According to LDA, CoGe₂Hf₂NiSi₂ in Pm, no. 6 (remark: doubtful: it includes the strain energy of another functional's geometry) has an energy of mixing from Hf2CoNiSi4 and Hf2CoNiGe4 in the Pm structure of 14.34 meV/atom.